Calculated properties

1. Mo2 Nb1 Ta3 (P4/mmm, #123), neutral molybdenum monovacancy, 24-atom supercell, referenced to the pure elements: PET-OMat-S (machine-learned potential) defect formation energy 3.17 eV
2. Al4 Co2 Cu1 Ni1 (Amm2, #38), neutral aluminum monovacancy (site 1 of 2), 32-site supercell: LDA DOS near EF (about ±0.4 eV) 0.554 states/eV per atom